First-principles data

[r2SCAN] HfTi3C3N (space group P2_1/m, #11): shear modulus of elasticity = 205 GPa, Young's modulus (Y) = 487 GPa
[r2SCAN] Tc9Al10Ge8 (space group I4mm, #107): incompressibility = 188 GPa
[r2SCAN] Sc2SiAs (space group I41/amd): mean atomic volume = 19.5 Å^3/atom
[r2SCAN] perovskite PrTiO3: mean atomic volume = 12.3 Å^3/atom
[r2SCAN] Sm2Zr2O5SeS (space group P4/nmm, #129): theoretical density = 5.81 g/cm3, decomposition energy (negative if stable) = 8 meV atom⁻¹
[HSE06] Cd14SnTe16 (space group I-42m, #121): calculated bandgap = 0.66 eV
[r2SCAN+rVV10] HgBeTe2 (space group Pna2_1, #33): calculated lowest direct bandgap = 1.45 eV
[r2SCAN] Ti2V10W3Ag5 (space group P4/mmm, #123) (remark: the magnetic order is undecided): largest atomic magnetic moment = 0.64 μ_B, Js = 0.00 T, absolute value of the spin polarization at EF = 0.00 %, energy advantage of parallel spin alignment over the best alternative arrangement = -1.4 meV per magnetic atom
[r2SCAN+rVV10] GdAgHg7Cd3Te4Se8 (space group P1, #1): ΔEf = -0.44 eV atom⁻¹
[r2SCAN] KU2Pt4 (space group Immm, #71): largest atomic magnetic moment = 2.07 μ_B, Js = 0.00 T, absolute value of the spin polarization at EF = 0.00 %, energy advantage of parallel spin alignment over the best alternative arrangement = -48 meV per magnetic atom
[r2SCAN+rVV10] In2Te5(I): ΔEf = -0.31 eV atom⁻¹ [observed: In2Te5 (phase not stated): formation enthalpy = -175.3 kJ/mol (298.15 K)]
[derived from HSE06, and from the study of doping limits (r2SCAN, against HSE06's band edges)] Ag3Mg4In2AlS10 (space group C2): width of the Fermi-level window between the doping limits = 0.83 eV
[HSE06] ordered ZnSe0.25S0.75 (space group R3m, #160): ΔEf = -0.94 eV atom⁻¹
[HSE06] MgMo2O7 (space group Pa-3, #205): calculated bandgap = 5.13 eV
[r2SCAN] (010) CrB-type ThIr surface: surface energy γ = 1.11 J/m2
[r2SCAN] NaLaBiSb3O11 (space group P23, #195): incompressibility = 124 GPa
[vdW-DF-cx] HfSeS (space group R3m, #160): mean atomic volume = 23.8 Å^3/atom
[r2SCAN] Li4Zr9N12 (space group C2/m), (001) surface: surface energy γ = 0.65 J/m2
[r2SCAN] ThMnAsN (space group P4/nmm), (102) surface (remark: on (102), nearest to N and Th): r2SCAN dissociative adsorption energy of H2 (adjacent fragments) = -0.45 eV
[r2SCAN+U, with faces that a learned potential relaxed and DFT didn't] La2WO6 (space group P21/c): formation energy of a 5 nm nanoparticle from MLIP-relaxed slabs (no DFT relaxation) = -3.162 eV atom⁻¹
[r2SCAN] NiHf3S6 (space group Pnma, #62): ΔEf = -1.60 eV atom⁻¹
[r2SCAN] Zn2Sn3Ta2O13 (space group P-1): theoretical density = 7.48 g/cm3, decomposition energy (negative if stable) = 34 meV atom⁻¹, crystal binding energy relative to isolated atoms = 5.51 eV atom⁻¹
[r2SCAN+U] Na3MoO5 (space group P4/nmm, #129) (remark: the magnetic order is undecided): largest atomic magnetic moment = 0.87 μ_B, Js = 0.09 T, energy advantage of parallel spin alignment over the best alternative arrangement = 0.0 meV per magnetic atom
[r2SCAN+rVV10] BaIrSb2 (space group Cmcm): theoretical density = 8.80 g/cm3, decomposition energy (negative if stable) = -2 meV atom⁻¹, crystal binding energy relative to isolated atoms = 4.64 eV atom⁻¹, density of states at the Fermi level = 0.37 per eV per atom